Calculated properties

wurtzite ZnO (P63mc), K on Zn's site, charge 0, spin 1/2, about Cs symmetry, nucleus: O with 3 Zn at 2.04 to 2.07 Å and 1 K at 2.39 Å, with the most spin by r2SCAN on HSE06 geometries (remark: in a test radical the isotropic part was over 25% off the all-electron value) -> isotropic hyperfine parameter a for ¹⁷O -47.7 MHz, anisotropic ¹⁷O hyperfine coupling constant b (A∥ = a + 2b) -58.2 MHz
sapphire (aluminum(III) oxide), Ga–C defect pair (Ga_Al–C_O), charge +1, spin 1/2, about C1 symmetry, nucleus: O with 3 Al at 1.81 to 1.98 Å and 1 Ga at 2.08 Å, 2.56 Å from the atom with the most spin by HSE06 (remark: this charge is never the stable one) -> isotropic hyperfine parameter a for ¹⁷O -19.6 MHz, anisotropic ¹⁷O hyperfine coupling constant b (A∥ = a + 2b) -10.4 MHz, electric quadrupole interaction constant eQV_zz/h of O-17 2.56 MHz, EFG asymmetry (Vxx − Vyy)/Vzz 0.27, local spin population from Voronoi analysis 0.059 electrons, l = 0 projected spin population in the atom's PAW sphere 0.003 electrons
baddeleyite-type hafnium(IV) oxide, Rh at an interstitial site, charge 0, spin 1/2, about C1 symmetry, nucleus: O with 3 Hf at 2.10 to 2.14 Å and 1 Rh at 2.22 Å, 2.22 Å from the atom with the most spin by HSE06 (remark: this charge is never the stable one) -> isotropic hyperfine parameter a for ¹⁷O -50.6 MHz, anisotropic ¹⁷O hyperfine coupling constant b (A∥ = a + 2b) -9.41 MHz, local spin population from Voronoi analysis 0.057 electrons, l = 0 projected spin population in the atom's PAW sphere 0.006 electrons, Np↑ − Np↓ in the atom's PAW sphere 0.043 electrons
α-quartz silicon(IV) oxide, Sn–P defect pair (Sn_Si–P_Si), charge 0, spin 1/2, about C1 symmetry, nucleus: O with 2 Si at 1.61 to 1.62 Å, 3.33 Å from the atom with the most spin by HSE06 -> isotropic hyperfine parameter a for ¹⁷O -17.8 MHz, anisotropic ¹⁷O hyperfine coupling constant b (A∥ = a + 2b) -1.94 MHz, electric quadrupole interaction constant eQV_zz/h of O-17 -5.44 MHz, EFG asymmetry (Vxx − Vyy)/Vzz 0.25, local spin population from Voronoi analysis 0.035 electrons, l = 0 projected spin population in the atom's PAW sphere 0.002 electrons
hafnium(IV) silicate (I4₁/amd), B–Al defect pair (B_Si–Al_Si), charge -1, spin 1/2, about Cs symmetry, nucleus: O with 1 Al at 1.73 Å and 2 Hf at 2.04 to 2.15 Å, 2.77 Å from the atom with the most spin, mean of 2 alike by HSE06 -> isotropic hyperfine parameter a for ¹⁷O -2.42 MHz, anisotropic ¹⁷O hyperfine coupling constant b (A∥ = a + 2b) -3.42 MHz, local spin population from Voronoi analysis 0.017 electrons, Np↑ − Np↓ in the atom's PAW sphere 0.016 electrons
monoclinic ZrO2 (P21/c), Rh on Zr's site, charge -2, spin 1/2, about C1 symmetry, nucleus: O with 3 Zr at 2.11 to 2.23 Å and 1 Rh at 2.19 Å, 2.19 Å from the atom with the most spin by PBEsol on HSE06 geometries (remark: this charge is never the stable one) -> isotropic hyperfine parameter a for ¹⁷O -22.4 MHz, anisotropic ¹⁷O hyperfine coupling constant b (A∥ = a + 2b) -2.63 MHz, electric quadrupole interaction constant eQV_zz/h of O-17 -2.80 MHz, local spin population from Voronoi analysis 0.020 electrons
beta-Ga2O3 (C2/m), Mg on Ga's site next to Zn on Ga's site, charge -1, spin 1/2, on the Ga site with 4 O at a mean 1.84 Å and the Ga site with 6 O at a mean 2.00 Å, about C1 symmetry, nucleus: O with 3 Ga at 1.86 to 1.99 Å, 2.53 Å from the atom with the most spin by r2SCAN on HSE06 geometries (remark: in a test radical the isotropic part was over 25% off the all-electron value) -> isotropic hyperfine parameter a for ¹⁷O -34.7 MHz, anisotropic ¹⁷O hyperfine coupling constant b (A∥ = a + 2b) -25.3 MHz
cubic yttrium sesquioxide (Ia3̄), Zr–Si defect pair (Zr_Y–Si_Y), charge +1, spin 1/2, on the Y site with 6 O at a mean 2.28 Å and the Y site with 6 O at a mean 2.28 Å, about C1 symmetry, nucleus: O with 1 Zr at 2.14 Å and 3 Y at 2.29 to 2.36 Å, 2.14 Å from the atom with the most spin by r2SCAN on HSE06 geometries (remark: this charge is never the stable one; in a test radical the isotropic part was over 25% off the all-electron value) -> isotropic hyperfine parameter a for ¹⁷O -11.7 MHz, anisotropic ¹⁷O hyperfine coupling constant b (A∥ = a + 2b) -2.76 MHz
rutile GeO2 (P42/mnm), F on O's site next to N on O's site, charge +1, spin 1/2, about C2v symmetry, nucleus: O with 3 Ge at 1.81 to 1.91 Å, 2.94 Å from the atom with the most spin, mean of 2 alike by HSE06 -> isotropic hyperfine parameter a for ¹⁷O 1.62 MHz, anisotropic ¹⁷O hyperfine coupling constant b (A∥ = a + 2b) -0.18 MHz, electric quadrupole interaction constant eQV_zz/h of O-17 7.75 MHz, EFG asymmetry (Vxx − Vyy)/Vzz 0.09, local spin population from Voronoi analysis -0.003 electrons, Np↑ − Np↓ in the atom's PAW sphere -0.002 electrons
tetragonal SrTiO3 (I4/mcm), Al on Ti's site next to F on O's site, charge +1, spin 1/2, on the O site with 4 Sr and 2 Ti at a mean 2.49 Å, about C1 symmetry, nucleus: O with 1 Al at 1.87 Å, 1 Ti at 2.18 Å and 3 Sr at 2.72 to 2.82 Å, with the most spin, mean of 2 alike by DD-PBE0 on HSE06 geometries (remark: some of the distortion may be the host's own) -> isotropic hyperfine parameter a for ¹⁷O -36.2 MHz, anisotropic ¹⁷O hyperfine coupling constant b (A∥ = a + 2b) -69.8 MHz, electric quadrupole interaction constant eQV_zz/h of O-17 -7.55 MHz, local spin population from Voronoi analysis 0.445 electrons
sinoite (disilicon dinitride oxide), vanadium substituting for Si, charge 0, spin 1/2, about C1 symmetry, nucleus: O with 1 Si at 1.62 Å and 1 V at 1.75 Å, 1.75 Å from the atom with the most spin by DD-PBE0 on HSE06 geometries -> isotropic hyperfine parameter a for ¹⁷O 5.88 MHz, anisotropic ¹⁷O hyperfine coupling constant b (A∥ = a + 2b) -3.46 MHz, electric quadrupole interaction constant eQV_zz/h of O-17 -3.09 MHz, local spin population from Voronoi analysis 0.006 electrons
bixbyite diindium trioxide (Ia3̄), Ir substituting for In, charge +2, spin 1, on the In site with 6 O at a mean 2.18 Å, about Ci symmetry, nucleus: O with 4 In at 2.10 to 2.28 Å, 4.01 Å from the atom with the most spin, mean of 2 alike by PBEsol on HSE06 geometries -> isotropic hyperfine parameter a for ¹⁷O -4.64 MHz, anisotropic ¹⁷O hyperfine coupling constant b (A∥ = a + 2b) -1.69 MHz, electric quadrupole interaction constant eQV_zz/h of O-17 -1.60 MHz, local spin population from Voronoi analysis 0.043 electrons
ZrSiO4 (I41/amd), F on O's site next to N on O's site, charge -1, spin 1/2, about Cs symmetry, nucleus: O with 1 Si at 1.61 Å and 2 Zr at 2.19 to 2.21 Å, 2.21 Å from the atom with the most spin, mean of 2 alike by PBEsol on HSE06 geometries (remark: this charge is never the stable one) -> isotropic hyperfine parameter a for ¹⁷O 5.62 MHz, anisotropic ¹⁷O hyperfine coupling constant b (A∥ = a + 2b) -0.68 MHz, local spin population from Voronoi analysis 0.027 electrons
magnesium monoxide, Cd substituting for Mg, charge +1, spin 1/2, about D2h symmetry, nucleus: O with 6 Mg at 2.09 to 2.12 Å, 2.94 Å from the atom with the most spin, mean of 4 alike by DD-PBE0 on HSE06 geometries -> isotropic hyperfine parameter a for ¹⁷O -0.66 MHz, anisotropic ¹⁷O hyperfine coupling constant b (A∥ = a + 2b) -1.46 MHz, electric quadrupole interaction constant eQV_zz/h of O-17 0.15 MHz, local spin population from Voronoi analysis 0.008 electrons
hafnium zirconate (Pc), Si–Si defect pair (Si_Hf–Si_Hf), polar orthorhombic phase, Hf and Zr in alternate (001) planes, charge +1, spin 1/2, about C1 symmetry, nucleus: O with 1 Si at 1.65 Å and 2 Zr at 2.18 to 2.34 Å, 2.56 Å from the atom with the most spin by DD-PBE0 on HSE06 geometries (remark: a lower, rearranged state exists) -> isotropic hyperfine parameter a for ¹⁷O -14.5 MHz, anisotropic ¹⁷O hyperfine coupling constant b (A∥ = a + 2b) -9.74 MHz, electric quadrupole interaction constant eQV_zz/h of O-17 -4.24 MHz, local spin population from Voronoi analysis 0.055 electrons
rutile titanium(IV) oxide, Tc substituting for Ti, charge -1, spin 1, about D2h symmetry, nucleus: O with 2 Ti at 1.87 to 1.94 Å and 1 Tc at 2.05 Å, 2.05 Å from the atom with the most spin, mean of 4 alike by PBEsol on HSE06 geometries -> isotropic hyperfine parameter a for ¹⁷O 0.23 MHz, anisotropic ¹⁷O hyperfine coupling constant b (A∥ = a + 2b) -2.75 MHz, electric quadrupole interaction constant eQV_zz/h of O-17 -2.57 MHz, local spin population from Voronoi analysis 0.044 electrons
hexagonal lanthanum sesquioxide, Ti substituting for La, charge +2, spin 1/2, about Cs symmetry, nucleus: O with 1 Ti at 1.83 Å and 3 La at 2.57 to 2.79 Å, 2.97 Å from the atom with the most spin, mean of 2 alike by HSE06 -> isotropic hyperfine parameter a for ¹⁷O -5.23 MHz, anisotropic ¹⁷O hyperfine coupling constant b (A∥ = a + 2b) -5.38 MHz, electric quadrupole interaction constant eQV_zz/h of O-17 -0.95 MHz, EFG asymmetry (Vxx − Vyy)/Vzz 0.60, local spin population from Voronoi analysis 0.029 electrons, l = 0 projected spin population in the atom's PAW sphere 0.001 electrons